Computed values

r2SCAN run on Sc₄AgCu in No. 123, Au_Cu, 1 in 4 (remark: doubtful) finished: mean density of states in a window of roughly ±0.4 eV centred on E_F = 0.830 states/eV per atom, total spin moment m_s of the cell = 12.39 μ_B
PBEsol run on CuInGeO₄ in No. 9, Cr_Ge, 1 in 4 finished: total spin moment m_s of the cell = 2 μ_B